DFT results

We ran r2SCAN on Nb2RuAl3 (R-3m) and found that its ρλ figure of merit for c-axis transport is 13.70 10⁻¹⁶ Ω m².
When BeZnTe2 (Pmn2_1) is calculated with HSE06, the electron effective mass m* is 0.38 mₑ.
We ran r2SCANh on ordered In2Se2.5S0.5 (Cm) (uniaxially strained by +2.4% along [010], zero transverse strain) and found that its computed bandgap energy is 1.34 eV.
When HfSn2GeO8 (P2/m) is calculated with r2SCAN, the volume per atom is 11.5 Å³/atom.